Computed values

Compound  Space group  System  Theory  Remark  Mean electron mass [m_e]
La₈O₄SeS₇  No. 1  -  PBEsol+D3(BJ)  doubtful  1.49
ordered W₀.₅Mo₀.₅Se₁.₅Te₀.₅  No. 31  2D form, 1-layer  rev-vdW-DF2  -  0.55